crystal, symmetry, system, theory, remark, result
Sc3C2, "R-3c, rhombohedral", "Lu-for-Sc substitution, 1 in 18", hybrid DFT (HSE06), "doubtful: the cells may differ in a second way, such as a distortion that only some of them made, so their differences needn't come from the stated change", density of states within about 0.4 eV of the Fermi level 0.427 states/eV per atom
IrZrBa, "P4/nmm, tetragonal", "(100) face, 9.3 Å film", optB88-vdW, -, work function 2.82 eV